Simulation summary

Formula  Case  Method  Remark  q_stable at E_F = E_V(monolayer MoS₂) [e]  Thermodynamically stable charge state q at E_F = E_c of monolayer MoS₂ [e]
V_S + F near the interface of amorphous SiO₂ on single-layer MoS₂  within 1L MoS₂, 1.5 Å away from interface no. 1  r²SCAN+rVV10  one site in one model; shallow levels aren't counted  1  -1
S substituting for O near the interface of amorphous Al₂O₃ on single-layer MoS₂  z = 3.6 Å into a-Al₂O₃ (z = 0 at interface 1), bonding neighbors: 3 Al  HSE06+D3(BJ)  one site in one model; shallow levels aren't counted; includes a wider rearrangement of the stack  2  0.00
O vacancy with 2 La in place of 2 Hf beside it near the interface of amorphous HfO2 on monolayer MoS2  1.1 Å into the a-HfO₂ from interface 1  HSE06+D3(BJ)  one site in one model; shallow levels aren't counted; the defect moves or rebonds away from this site; a nearby site is lower; a lower state of another sort isn't counted; includes a wider rearrangement of the stack  2  0.00